Compound; Case; Method; Hirshfeld charge on each CH group [e]; Hirshfeld charge on each N atom [e]; Spin population on each CH group (Hirshfeld); Hirshfeld atomic spin population of each N
gaseous pyrazine⁺; doublet, cation of: pyrazine; ωB97X-D3(BJ); 0.26; -0.02; 0.12; 0.26